First-principles data

When the reaction Rh(MeCp)(chd)* → Rh(chd)* + (MeCp)* on Rh(111) precovered with 1.3 (MeCp) per nm² (1.57 nm² cell, chd: 1,3-cyclohexadiene) is calculated with rev-vdW-DF2 (remark: the saddle is mainly another motion than the bond's breaking), the Rh-C distance in the transition state (breaking bond) is 2.27 Å, the magnitude of the transition state's imaginary frequency (rigid slab) is 43 cm-1, the net Bader charge on the adsorbate in the transition state is -0.03 e and the zero-point correction to the forward barrier is -0.08 eV.